{"formula": "CaBe2As2", "sg": "P-3m1", "xc": "evGW0@r2SCAN", "calculated direct band gap [eV]": 2.650}
{"formula": "HgP2", "sg": "P63/mmc", "xc": "MACE-MPA-0 (machine-learned potential)", "remark": "doubtful: it relaxed to a cell whose proportions differ from the given one's by over 8%", "E_f [eV per atom]": 0.03}